non-crystalline InGaZnO4 formed by cooling at 3 kelvin per picosecond, In atom (bonded to 6 O; 3.85 Å from the defect) at an O vacancy holding one H (charge +1; as H on metal; the missing O was bonded to 2 In and 1 Ga; nearest metals Ga at 1.9 Å, In at 2.0 Å, In at 2.4 Å, Ga at 3.3 Å and Zn at 3.4 Å)
functional: HSE06 on r2SCAN geometries
remark: such values missed their lab check, which had only other elements; a learned potential made the glass
QCC C_Q for In-115: 174 MHz